Simulation summary

Calculations on a substitutional In impurity at the Mg site (site 2 of 2) in Mg₃Zn₂O₅ (R-3m) (substitution level 1/12) with MACE-MPA-0 (machine-learned potential) yield a substitution energy E_sub of 4.17 eV. Calculations on a substitutional As impurity at the Te site in InTe (P6₃/mmc) (substitution level 1/16) with MACE-MPA-0+D3(BJ) (machine-learned potential) yield a substitution energy E_sub of 0.78 eV. Calculations on a substitutional O impurity at the N site (next to 3 Si) in Ge₃Si₃N₈ (P-6) (substitution level 1/16) with DFT (PBE) yield a substitution energy E_sub of 0.33 eV. Calculations on Sn substituting for Al (4-fold site) in CsAl3 (F222) (1 in 18) with r2SCAN meta-GGA yield a substitution energy E_sub of -0.31 eV. With DFT (PBEsol), we obtain for a substitutional Ta impurity at the Ti site in Ba₂TiRuO₆ (Fm-3m) (substitution level 1/4) a substitution energy E_sub of -0.06 eV. With r2SCAN meta-GGA, we obtain for a substitutional Sb impurity at the Ge site in chalcopyrite MgGeP₂ (substitution level 1/8) a substitution energy E_sub of 1.63 eV. Calculations on a substitutional Br impurity at the Te site in wurtzite MgTe (-0.5% (0001) epitaxial strain, dopant fraction 1/18) with PBE+D3 (remark: doubtful: it includes the strain energy of another functional's geometry) yield a substitution energy E_sub of 0.84 eV. With PET-OMat-S+D3(BJ) (machine-learned potential), we obtain for Pb substituting for Al (site 1 of 3) in In2Al3Sb5 (Cm) (1 in 9) a substitution energy E_sub of 0.82 eV. With r2SCAN meta-GGA, we obtain for a substitutional Ge impurity at the As site in CuPt-ordered Ga₂AsSb (substitution level 1/7) a substitution energy E_sub of 0.97 eV. With DFT-LDA, we obtain for a substitutional W impurity at the Sn site in SnReS₃Se (P3m1) (substitution level 1/4) (remark: doubtful: it includes the strain energy of another functional's geometry) a substitution energy E_sub of -1.23 eV. With PBEsol+D3(BJ), we obtain for F substituting for O (site 3 of 3) in Sb2O5 (Cmcm) (1 in 30) (remark: doubtful: it includes the strain energy of another functional's geometry) a substitution energy E_sub of -0.01 eV. With r2SCAN meta-GGA, we obtain for a substitutional Sb impurity at the Sn site in CdSnTe₃ (R3m) (substitution level 1/7) (remark: doubtful: it includes the strain energy of another functional's geometry) a substitution energy E_sub of 0.24 eV. With SCAN, we obtain for a substitutional Pb impurity at the Al site in TaAlB₄ (Pmmm) (substitution level 1/4) (remark: doubtful: it includes the strain energy of another functional's geometry) a substitution energy E_sub of 6.05 eV. With r2SCAN meta-GGA, we obtain for a substitutional Pt impurity at the Cu site in ScCu₂ (I4/mmm) (substitution level 1/18) (remark: doubtful: it includes the strain energy of another functional's geometry) a substitution energy E_sub of -1.75 eV. With DFT (PBE), we obtain for a substitutional Zn impurity at the Al site in Ti₄CdAlC₂ (P-6m2) (substitution level 1/4) a substitution energy E_sub of 0.71 eV. With PET-MAD-S 1.6 (machine-learned potential), we obtain for a substitutional F impurity at the C site in Hf₂TiCN₂ (P3m1) (substitution level 1/4) a substitution energy E_sub of -1.34 eV. With DFT (PBE), we obtain for a substitutional Sb impurity at the Pb site in Pb₂HfTiO₆ (P4mm) (substitution level 1/8) a substitution energy E_sub of 1.75 eV. With PET-OMAD-S (machine-learned potential), we obtain for a substitutional Cd atom in fcc La (substitution level 1/27) a substitution energy E_sub of -1.18 eV. Calculations on a substitutional S impurity at the Te site (site 2 of 3) in Sc₂TeSe (P3m1) (substitution level 1/9) with PBE+D3(BJ) yield a substitution energy E_sub of -1.71 eV. With DFT (PBE), we obtain for a substitutional Ag impurity at the Au site (next to 5 In and 3 Sb) in Au₂In₃Sb (R3m) (substitution level 1/8) (remark: doubtful: it includes the strain energy of another functional's geometry) a substitution energy E_sub of 0.37 eV. Calculations on a substitutional N impurity at the O site in alpha-LiAlO₂ (R-3m) (biaxially strained by -0.75% in the (0001) plane ({111} in cubic notation), substituted fraction 1/14) with PBEsol+D3(BJ) (remark: doubtful: it includes the strain energy of another functional's geometry) yield a substitution energy E_sub of 5.70 eV. Calculations on Ga substituting for Sn (site 1 of 2) in BeCdSn2P4 (I-4) (1 in 8) with DFT (PBE) yield a substitution energy E_sub of -0.06 eV. Calculations on a substitutional P atom in lonsdaleite (C) (substitution level 1/48) with MACE-MPA-0 (machine-learned potential) yield a substitution energy E_sub of 3.62 eV. With PET-OMat-S (machine-learned potential), we obtain for a substitutional B impurity at the Si site (site 1 of 3) in GeSi₉ (I-4) (substitution level 1/27) a substitution energy E_sub of 0.43 eV.